First-principles data

Formula; Symmetry; System; Functional; Result
MgGaAlSe4; No. 82; -; r2SCAN+rVV10 and r2SCAN; "maximum longitudinal piezoelectric modulus e 0.20 C m⁻²; piezoelectric coefficient d_33 maximized over crystal orientation 3.3 pC/N; maximum shear piezoelectric response d_shear 8.8 pC/N; abs(d_h) 0.0 pC/N; largest longitudinal piezoelectric voltage constant 46.5 mV m/N; largest squared thickness coupling factor 0.6 %"
YPO4·2H2O; No. 15; electrons; r2SCAN with spin–orbit coupling; "thermoelectric power (TEP) at 300 K with doping of 1e+18 per cubic centimetre -421 μV K⁻¹; thermoelectric power (TEP) at 300 K with doping of 1e+19 per cubic centimetre -229 μV K⁻¹; thermoelectric power (TEP) at 300 K with doping of 1e+20 per cubic centimetre -75 μV K⁻¹; thermoelectric power (TEP) at 300 K with doping of 1e+21 per cubic centimetre -31 μV K⁻¹"
CaAl2SiN4; No. 31; -; r2SCAN; static relative permittivity 9.3
Zn3MnTe4; No. 215; 300 K; r2SCAN+rVV10; "percentage ratio of third-order to harmonic forces under classical thermal sampling 21; Γ_4ph as a percentage of Γ_total for heat-carrying phonons 23; percentage contribution of tunneling to thermal conductivity 2"
γ-gallium selenide; No. 160; electrons; HSE06 with spin–orbit coupling; "thermoelectric power (TEP) at 900 K with doping of 1e+18 per cubic centimetre -685 μV K⁻¹; thermoelectric power (TEP) at 900 K with doping of 1e+19 per cubic centimetre -487 μV K⁻¹; thermoelectric power (TEP) at 900 K with doping of 1e+20 per cubic centimetre -293 μV K⁻¹; thermoelectric power (TEP) at 900 K with doping of 1e+21 per cubic centimetre -118 μV K⁻¹"
anti-Ruddlesden–Popper Ca4As2O; No. 139; -; r2SCAN; "dimensionless Fröhlich coupling strength for electrons 1.24; e⁻ polaron binding energy 40 meV; electron polaron effective mass 0.39 m_e; α_h 1.71; h⁺ polaron binding energy 56 meV; h⁺ polaron eff. mass 0.95 m_e"
TlHCO2; Pnna; electrons; r2SCAN with spin–orbit coupling; "maximum PF/τ at 300 K 6.4 ×10¹⁰ W/(m K² s); maximum PF/τ at 600 K 16 ×10¹⁰ W/(m K² s); maximum PF/τ at 900 K 24 ×10¹⁰ W/(m K² s)"
NiMnCr2O6; R3; -; r2SCAN+U and HSE06; 15 component of the elastic stiffness tensor in Voigt notation -0.2 GPa
uranium oxytetrafluoride; No. 160; -; r2SCAN; isochoric specific heat capacity (298 K) 0.380 J g⁻¹ K⁻¹
rhenium dioxide trifluoride; No. 14; -; r2SCAN+rVV10; "maximum phonon frequency 1080 cm^-1; highest longitudinal-optic mode frequency at the Brillouin zone centre 1080 cm^-1; first moment of the normalized phonon density of states 376 cm^-1; Debye temperature from the first moment of the phonon density of states 721 K; maximum phonon gap width Δω_max 283 cm^-1; ZPVE 69.9 meV per atom"
NdRuSi2; No. 11; -; r2SCAN; "superconducting energy gap in the absence of 4f moments 0.17 meV; spread in the superconducting gap Δ (no 4f moments) 66 %; London penetration depth in the absence of 4f moments 65 nm; coherence length in the absence of 4f local moments 410 nm; electronic specific heat coefficient γ including electron-phonon enhancement 5.8 mJ/(K² mol of formula units); total density of states at E_F (spin up + spin down) 0.42 per eV per atom"
Cu3V2O8; P21/c; at 300 K; r2SCAN; "a-axis lattice thermal conductivity of a single 100 nm grain 4.5 W/(m·K); grain-interior phonon thermal conductivity parallel to b at 100 nm grain size 4.9 W/(m·K); κ_L along c in a single 100 nm grain 2.7 W/(m·K)"